Q: What does r2SCAN meta-GGA give for Ca2HfO4 in Pbam?
A: The V/N is 13.1 Å³ per atom.